Simulation summary

[DFT-PBEsol] YRh3P in I4mm, Co substituting for Rh (12-fold site), 1 in 15: substitution energy E_sub = 0.6 eV
[DFT-r2SCAN] Ti3B4 in #12, Ga_B center (3-fold site), 1 out of 20: unit cell dimension a = 4.497 angstrom, b-axis lattice constant = 13.88 angstrom, lattice constant c = 3.068 angstrom, mean distance between the dopant and its 3 nearest neighbours = 1.994 angstrom, volume change per atom = 3.339 %
[HSEsol] La3TiAl2O9 in #65: largest single-site spin moment (m_max) = 0.618 μ_B
[DFT-r2SCAN] Cd2Mn3O8 in C2/m, (110) surface, 10.0 Å film (remark: not the ground state): electron affinity = 4.7 eV
[MACE-MPA-0 (machine-learned potential)] BaSr4O5 in #12: lowest zone-centre optic mode frequency (negative when imaginary) = 76.78 1/cm
[DFT-r2SCAN] Hg8N4I3Cl in #164: heat of formation = 0.1 eV/atom
[DFT (LDA)] PuCu2Si2 in #139 (remark: not the ground state): net magnetization = 1.0 Bohr magnetons per atom
[DFT (LDA)] wolframite InTaO4 in P2/c, (001) surface, 7.8 Å film: electron affinity = 4.4 eV